Simulation summary

1. clean Mo(110), Mo atom (in MoO2; bonded to 2 O, and to 4 Mo of the surface) of the adsorbed product of the step MoO2Cl* → MoO2* + Cl* (earlier: MoO2Cl2 dissociates at its bond to Cl), adsorbate coverage of 0.89 per nm²: PBEsol ΔSCF on r²SCAN+rVV10 geometries (remark: its lab check passed, but had no case like this; the product may have lower forms; less sure for a transition metal in a compound) Mo 3d5/2 BE (vs. EF, one-point calibration to experiment) 227.90 eV, Mo 3d5/2 binding energy shift relative to the substrate peak 0.00 eV